At the DFT (PBE) level, Si6C5Ge (Cm) (+0.5% biaxial strain in the (001) plane) shows a density of states within about 0.4 eV of the Fermi level of 0.099 states/eV per atom, an energy relative to the unstrained cell of 0.688 meV/atom and a mean in-plane stress, positive in tension of 1.998 GPa.